| Compound | System | Theory | Remark | Result |
|---|---|---|---|---|
| α-cristobalite SiO2(101) slab bearing 4.9 single silanols (≡Si-OH) per square nanometer of surface | band of the O-H stretch of hydrogen-bonded OH bonded to Si (one mode per cell) at the reacting site after the step O-Ru(C5H5)* + HCOOH → O-Ru(O2CH)* + CpH (earlier: RuCp2 binds at O-H and loses Cp as CpH), simulation cell of 1.6 nm² | r2SCAN+rVV10 | such values missed their lab check in r2SCAN+rVV10; the product may have lower forms | harmonic vibrational frequency 3470 cm-1; harmonic frequency of the deuterated isotopologue (D replacing H) 2531 cm-1 |
| β-Si3N4(10-10) functionalized with NH2 at 4.5/nm² and NH at 4.5/nm² | band of the Si-C stretch of CH3 bonded to Si (mixed with the rock of CH3 bonded to Si; 3 modes per cell) at the reacting site after the step N-H* + SiMe3(NMe2) → N-SiMe3* + HNMe2, simulation cell of 1.3 nm² | HSE06-D3(BJ) | such values missed their lab check in r2SCAN+rVV10; the product may have lower forms | harmonic vibrational frequency (intensity-weighted average) 685 cm-1 |